Simulation summary

Within OFR2, Cs1 F6 Hg1 Sc1 in P312, no. 149 (remark: doubtful) is found to have a hole conductivity effective mass (directional harmonic mean) of 6.383 m0.
ZnN2O6 in Pa-3 was studied in r2SCAN+D3(BJ), where its hole conductivity effective mass (directional harmonic mean) equals 3.401 m0.
PbBiSe2F in P4/nmm was studied in AM05, where its hole conductivity effective mass (directional harmonic mean) equals 0.409 m0.
Al1 P1 Rb1 in C2/m, no. 12 ([010] axis strained by +1.6%, remaining dimensions unchanged) was studied in TASK, where its hole conductivity effective mass (directional harmonic mean) equals 0.550 m0.